Calculated properties

At the MACE-MPA-0 (machine-learned potential) level, a neutral K vacancy (site 1 of 2) in monoclinic KFeSSe (P2) (48-atom cell, from the pure elements) shows a formation energy of 2.06 eV.
According to GGA-PBEsol, a neutral Cd vacancy (site 7 of 7) in rhombohedral Cd7Se5Te2 (R3m) (42-atom cell, from the pure elements) has a formation energy of 2.91 eV.
According to r²SCAN, a neutral Se interstitial in tetragonal Be2Zn3SSe4 (I-4m2) (50-atom cell, from the pure elements) has a formation energy of 2.18 eV.
According to HSE, a neutral Cr-on-Ca antisite defect in monoclinic Ca2CrTaO6 (C2/m) (40-atom cell, from the pure elements) (remark: not the ground state; doubtful: it includes the strain energy of another functional's geometry) has a formation energy of 3.70 eV.
At the PET-OMAD-S (machine-learned potential) level, a neutral Ir-on-Zn antisite defect (site 2 of 2) in tetragonal TaIrZn2 (I-4m2) (32-atom cell, from the pure elements) shows a formation energy of -0.65 eV.
According to r²SCAN, a neutral Cu interstitial in monoclinic Ga3P2As (Cc) (36-atom cell, from the pure elements) has a formation energy of 2.45 eV.
At the GAM level, a neutral Ni vacancy (site 2 of 3) in monoclinic Ni5Ga6 (C2/m) (33-atom cell, Ni-rich) (remark: doubtful: it includes the strain energy of another functional's geometry) shows a formation energy of 1.46 eV.
According to PET-OMat-S (machine-learned potential), a neutral N vacancy (site 3 of 6) in trigonal ZrTi4NbN6 (P3m1) (48-atom cell, from the pure elements) (remark: doubtful: the cells may differ in a second way, such as a distortion that only some of them made, so their differences needn't come from the stated change) has a formation energy of 2.83 eV.